Simulation summary

[PBEsol] TmNi2P2(100) surface (I4/mmm, #139), 3.8-Å-thick slab: mean nearest-neighbor separation = 2.287 Å, separation of the film's two opposite outermost atomic planes = 2.111 Å, minimum distance between any two atoms = 2.174 Å
[WC] Si3Ge2Sn (P1), neutral Ge vacancy (next to 2 Ge and 2 Si), 48-atom cell, from the pure elements (remark: doubtful: it includes the strain energy of another functional's geometry): ΔEf = 0.75 eV
[HSEsol] Sc4Ni2ZnGa (R-3m), (10-10) surface, 5.3 Å film: theoretical E_gap = 0.00 eV
[r2SCAN+SOC] ZrPdSi (P-62m), (10-10) surface, 5.7 Å film (remark: doubtful: it includes the strain energy of another functional's geometry): surface energy σ = 2.36 J/m^2
[LDA] Sc4Sb2PS (P2/m), neutral S-on-P antisite, 32-atom cell, from the pure elements (remark: doubtful: it includes the strain energy of another functional's geometry): ΔEf = -0.95 eV
[r2SCAN] C15 TiCo2 (Fd-3m), Na substituting for Ti, 1 in 8: lattice constant a = 6.598 Å, average distance from the dopant site to its 16 nearest neighbors = 2.807 Å, per-atom volume change ΔV/V0 = 0.927 %
[HSE06] In4Al3As2Sb5 (Cm, #8), Pb_In (site 3 of 4), on 1 of 12 sublattice sites: theoretical HOMO-LUMO gap = 0.000 eV
[r2SCAN] CaYAuSn (F-43m, #216): volume per atom = 25.4 Å³ per atom
[r2SCAN] NbVMo6 (P4/mmm, #123), Zr_Nb, on 1 of 4 sublattice sites: lattice constant a = 4.458 Å, lattice constant c = 6.310 Å, average distance from the dopant site to its 8 nearest neighbors = 2.776 Å, per-atom volume change ΔV/V0 = 0.592 %
[SevenNet-0 (machine-learned potential)] In2Al6AsPSb6 (Cm, #8): Voigt–Reuss–Hill shear modulus = 17.00 GPa, E_Hill = 45.78 GPa, highest Γ-point phonon frequency of the simulation cell = 340.6 cm-1, mixing enthalpy with respect to Pm InAl3AsSb3 and Pm InAl3PSb3 = 0.238 meV atom⁻¹, VRH Poisson's ratio = 0.346, empirical Vickers hardness estimate = 2.567 GPa
[PBEsol] SrAu2AgAl2 (P-3m1), (11-20) surface, 8.8 Å film: vacuum work function = 4.06 eV
[HSE06] Sr2Cu2Zn (C2/m, #12): volume per atom = 25.8 Å³ per atom
[PBEsol] IrPd2Te6 (P-31m) (remark: without LO-TO splitting): ω_max(Γ) = 188 cm-1
[PBEsol] Ba2AuN(11-20) surface (R3m, #160), 6.0-Å-thick slab: electron affinity = 2.04 eV
[PBEsol] Pt3Cu5 (Cmmm, #65), Cd_Cu (site 1 of 3), on 1 of 20 sublattice sites: substitution energy = -0.21 eV
[r2SCAN] La2RhCo3As4 (C222, #21), Pt_Co (5-fold site), on 1 of 9 sublattice sites: density of states within about 0.4 eV of the Fermi energy = 0.537 states/eV per atom, degree of spin polarisation around EF = -2.12 %, total spin magnetic moment of the cell = 3.796 μ_B, highest spin moment of any atom = 1.450 μ_B